Computed values

compound & method & separation work [J/m²] & shortest nearest-neighbour distance across the interface [Å] & interface dipole [eV] \\
\hline
tetragonal GeO2(100) on top of Sb2Te3(0001) & r2SCAN+rVV10 & 0.26 & 3.13 & 0.96 \\